DFT results

r²SCAN+rVV10 run on CuGd3O6 in P-1 finished: largest local moment = 6.85 μB, magnetization = 0.00 T, energy by which FM order is favored over the best competing order = -4 meV per magnetic atom
r²SCAN+U run on Li16Mn7ZrTe8O48 in R3 finished: largest local moment = 2.65 μB, magnetization = 0.32 T, energy by which FM order is favored over the best competing order = 2 meV per magnetic atom
r2SCAN meta-GGA run on CoSn2 in C2/m finished: largest local moment = 0.96 μB, magnetization = 0.12 T, modulus of the electron spin polarization P(EF) = 37 %, energy by which FM order is favored over the best competing order = 17 meV per magnetic atom
r²SCAN+D4 run on V2PtS7 in C2/m finished: largest local moment = 0.29 μB, magnetization = 0.01 T, modulus of the electron spin polarization P(EF) = 8 %
HSE06 hybrid DFT run on CoCs2SiO4 in Cmc21 finished: largest local moment = 2.48 μB, magnetization = 0.00 T, energy by which FM order is favored over the best competing order = -2 meV per magnetic atom
r2SCAN meta-GGA run on GaMn8La18Sb36 in C2 (remark: the magnetic order is undecided) finished: largest local moment = 4.13 μB, magnetization = 0.23 T, modulus of the electron spin polarization P(EF) = 59 %, energy by which FM order is favored over the best competing order = 4 meV per magnetic atom
r2SCAN meta-GGA run on CuCo in P3m1 (remark: the magnetic order is undecided) finished: largest local moment = 1.94 μB, magnetization = 0.95 T, modulus of the electron spin polarization P(EF) = 46 %, energy by which FM order is favored over the best competing order = 1 meV per magnetic atom
r2SCAN meta-GGA run on GaFe31 in Fm-3m finished: largest local moment = 2.81 μB, magnetization = 2.51 T, modulus of the electron spin polarization P(EF) = 70 %, energy by which FM order is favored over the best competing order = 144 meV per magnetic atom